Se₂S (#5); PBE+D3(BJ); energy of mixing from Se and S in the P3121 structure 22.28 meV/atom
Se₂S₇ (#1); DFT-LDA (remark: doubtful: it includes the strain energy of another functional's geometry); energy of mixing from Se and S in the P3121 structure 19.71 meV/atom
Se₈S (#1); DFT-LDA (remark: doubtful: it includes the strain energy of another functional's geometry); energy of mixing from Se and S in the P3121 structure 11.51 meV/atom